Computed values

## tetragonal ordered Cd₀.₂Hg₀.₈S₀.₂Se₀.₈ [I-4m2]
HSE06 hybrid DFT results
atomic volume: 28.7 Å³ per atom

## tetragonal CuSrPF [P4/nmm]
r2SCAN meta-GGA results
remark: without LO-TO splitting
maximum zone-center phonon frequency (no LO-TO splitting): 314 cm⁻¹

## trigonal Al₂GaP₂As [P3m1]
HSE06 hybrid DFT results
theoretical bandgap: 2.11 eV

## tetragonal Ga₃AgAs₂Se₂ [P-4m2]
DFT-LDA results
elastic tensor component C44: 33.37 GPa
Poisson's ratio νH in the Hill approximation: 0.325
polycrystalline longitudinal elastic wave velocity vl: 4.398 km/s
polycrystalline transverse sound velocity: 2.238 km/s
Debye temperature ΘD from the average sound velocity: 262.4 K

## cubic Ni₇Pt [Fm-3m]
LDA (VWN) results
net spin moment: 0.59 μ_B/atom

## tetragonal ordered Mg₀.₅Zn₀.₅Te [I-42d]
HSEsol+SOC results
atomic volume: 30.5 Å³ per atom

## tetragonal MnK₂Cl₄Br₂ [I4/mmm]
r²SCAN+rVV10 results
electron effective mass: 0.74 m0

## trigonal Zn₂BeMgSe₄ [P3m1]
SevenNet-0 (machine-learned potential) results
Voigt–Reuss–Hill shear modulus: 23.41 GPa
VRH Young's modulus: 62.01 GPa
elastic tensor component C11: 88.96 GPa
elastic tensor component C12: 46.08 GPa
elastic tensor component C13: 37.02 GPa
elastic tensor component C33: 112.5 GPa

## Zr3Ti3Te4 [Amm2]
r²SCAN+D3(BJ) results
remark: without LO-TO splitting
maximum zone-center phonon frequency (no LO-TO splitting): 250 cm⁻¹

## rhombohedral ordered In₀.₇₅Ga₀.₂₅Se₀.₅S₀.₅ [R3m], +2% (0001) biaxial strain, out-of-plane dimension fixed
HSE06+D3(BJ) results
remark: without LO-TO splitting
maximum zone-center phonon frequency (no LO-TO splitting): 288 cm⁻¹

## FeRhCoSi [F-43m], +2% uniaxial strain along [001], other dimensions held
HSE06 hybrid DFT results
theoretical bandgap: 0.00 eV

## WMo2 [P-1], +3% biaxial strain in the (010) plane
GGA-PBEsol results
remark: without LO-TO splitting
maximum zone-center phonon frequency (no LO-TO splitting): 256 cm⁻¹